Simulation summary

Sn4PtCa7Se16 [P-1] was studied in HSEsol, where its density equals 4.79 g/cm³ and its energy above competing phases equals 96 meV/atom. tungsten digermanide [Pnma] was studied in DFT-r2SCAN, where its density equals 11.58 g/cm³, its energy above competing phases equals 69 meV/atom, its cohesive energy equals 5.17 eV/atom and its states at Fermi level equals 0.11 per eV per atom. Experimentally, WGe2 (MoSi2 type, I4/mmm) has a density of 12.1 g/cm³ (X-ray density, Ge-rich limit of homogeneity range, X-ray powder diffraction). Within rev-vdW-DF2, AlZnSr2 [R3m] is found to have a density of 3.20 g/cm³, an energy above competing phases of 49 meV/atom and a states at Fermi level of 1.09 per eV per atom. Ga16CoBi7S32 [I4] was studied in DFT-r2SCAN, where its density equals 4.44 g/cm³ and its cohesive energy equals 3.56 eV/atom. Within DFT-r2SCAN, NbTaN [P3m1] is found to have a density of 11.80 g/cm³, a cohesive energy of 7.32 eV/atom and a states at Fermi level of 0.382 per eV per atom. FeLi2KO3 [Cmcm] was studied in r2SCAN+U, where its density equals 3.09 g/cm³ and its energy above competing phases equals 66 meV/atom. Pd12Zr3Mg [P4/mmm] was studied in DFT-r2SCAN, where its density equals 10.33 g/cm³, its energy above competing phases equals -5 meV/atom, its cohesive energy equals 5.03 eV/atom and its states at Fermi level equals 0.27 per eV per atom. Hf2Ti3C4 [C2/m] was studied in DFT-r2SCAN, where its density equals 8.26 g/cm³, its energy above competing phases equals 51 meV/atom, its cohesive energy equals 7.30 eV/atom and its states at Fermi level equals 0.25 per eV per atom.